{"formula": "a parallel bilayer of MoSi2N4 sliding from AbBcBbA BcCaCcB to AbBcBbA CaAbAaC stacking", "case": "under a vertical pressure of 2 GPa, sites lettered from the bottom, anions in capitals", "xc": "LDA", "remark": "not checked against measurements", "2D elastic constant C11 of one layer [N/m]": 560.1, "2D elastic constant C12 of one layer [N/m]": 168.8}